Calculated properties

Crystal; System; Functional; Remark; Result
the reaction cyclo[CH(O)CH2CH2CHCHCH]* + O* → cyclo[CH(O)CH2CHCHCHCH]* + OH* on Ru(10-15); -; r2SCAN+rVV10//rev-vdW-DF2; the same calculation in rev-vdW-DF2 missed its lab check; barrier height from the separately adsorbed reactants 1.51 eV
amorphous InGaZnO4; "O atom (bonded to 1 In and 2 Ga; 3.14 Å from the defect) at an O vacancy (charge +2; the missing O was bonded to 1 In, 1 Ga and 1 Zn; nearest metals Zn at 2.0 Å, Ga at 2.3 Å, In at 2.5 Å, Ga at 3.1 Å and Ga at 3.3 Å)"; HSE06 on r2SCAN geometries; "such values missed their lab check; a learned potential made the glass"; ¹⁷O QCC (C_Q) 5.88 MHz
F atom elimination from RhF(OH) upon gas-phase electron capture to leave the Rh(OH)⁻ anion; -; PBE0-D3(BJ)//ωB97X-D3(BJ); "not checked against measurements; a ground state's spin is unsure"; thermochemical threshold at 0 K 3.36 eV
Pca2₁ HfO2 with 3.12% Ni on cation sites, compensated by vacancies on 1.56% of O sites; stress-free, one Hf31NiO63 SQS, monodomain, 1 = long axis, 3 = polarization direction with fluorite as the nonpolar reference; DFT (PBEsol); not checked against measurements; "stiffness matrix element C11 369 GPa; stiffness matrix element C22 380 GPa; stiffness matrix element C33 380 GPa; stiffness matrix element C23 129 GPa; stiffness matrix element C13 116 GPa; stiffness matrix element C12 145 GPa"